compound	space group	theory	result
BiP	P63mc	r²SCAN	density 7.06 g/cm³; energy above competing phases 126 meV/atom; cohesive energy 2.71 eV/atom; states at Fermi level 0.10 per eV per atom
Mg4Al3Ge4	C2/m	r²SCAN	density 3.80 g/cm³; energy above competing phases 130 meV/atom; cohesive energy 3.09 eV/atom; states at Fermi level 0.28 per eV per atom
hexagonal CaBeGa	P-6m2, hexagonal	PBEsol	density 3.51 g/cm³; states at Fermi level 0.45 per eV per atom
NaSnTeI	Pmm2	r²SCAN+rVV10	density 5.04 g/cm³; cohesive energy 2.99 eV/atom
orthorhombic SrAuSeF	Cmme, orthorhombic	r²SCAN+rVV10	density 7.73 g/cm³; energy above competing phases -3 meV/atom; cohesive energy 4.56 eV/atom
cubic Sr3MgP	Pm-3m, cubic	r²SCAN	density 2.55 g/cm³; cohesive energy 2.68 eV/atom
LiSn4Se8	F-43m	r²SCAN+rVV10	density 5.53 g/cm³; energy above competing phases 8 meV/atom; cohesive energy 3.41 eV/atom; states at Fermi level 0.20 per eV per atom
hexagonal HgIn2Se2	P-6m2, hexagonal	r²SCAN+rVV10	density 6.36 g/cm³; energy above competing phases 56 meV/atom; cohesive energy 2.76 eV/atom